Simulation summary

At the ωB97X-D3(BJ) level, the TS of the protolysis HfI₄(g) + CH₃CH(CH₃)OH(g) → Hf(CH₃CH(CH₃)O)I3(g) + HI(g) (reaction path with 2S+1 = 1) shows a length of the forming H–I bond of 1.72 angstrom and a Mayer bond order of the incipient H···I bond of 0.75.